GeSi2 (Imma), -1% biaxial strain in the (001) plane / r2SCAN / energy relative to the unstrained structure 2.372 meV atom⁻¹ / average of the two in-plane principal stresses (tension taken as positive) -1.763 GPa
MgCN2 (R-3m) / DD-RSH-CAM / computed E_g 6.75 eV
LiHfRhPb (F-43m) / PBEsol / elastic stiffness coefficient c44 80.15 GPa / Poisson's ratio (Voigt–Reuss–Hill average) 0.302 / polycrystalline longitudinal sound velocity 4.140 km s⁻¹ / isotropic aggregate V_S 2.204 km s⁻¹ / Debye temperature from elastic constants 285.9 K
CaAuB (P-6m2) / N12 / near-Fermi-level density of states (DOS, window half-width ≈ 0.2 eV) 0.604 states/eV per atom / Drude plasma energy ħω_p averaged over directions 6.514 eV / intraband plasma energy for polarisation parallel to the basal plane 7.385 eV / Drude plasma energy ħω_p along the c axis 4.272 eV / ρ × λ (directional average) 8.901 10⁻¹⁶ Ω m² / resistivity–mean free path product in the basal plane 7.596 10⁻¹⁶ Ω m²
LiAuP2 (C2/m) / PBEsol / bulk modulus B_0 46 GPa
BaCa2S3 (P-3m1) / PBE0 / computed E_g 3.73 eV
AgCd2BO4 (I-42m) / PBEsol / formation enthalpy -1.28 eV/atom
AlBN2 (Pmn21) / HSE06 / computed E_g 5.72 eV